## Sb$_3$AsS$_6$, neutral arsenic vacancy in a sheet, calculated in a cell of 40 atoms
DFT-PBEsol results
remark: doubtful
net spin moment of the cell: 0.428 μB
largest spin moment on one atom: 0.031 μB

## InAl$_3$N$_4$ (indium aluminum nitride) in #160, cadmium substitutional on aluminum (site 1 of 3), substituted fraction x = 1/12
MS-B86bl results
remark: doubtful: the moment doesn't fit the electron count, so bands are partly filled on this k-mesh
net spin moment of the cell: 0.747 μB
largest spin moment on one atom: 0.163 μB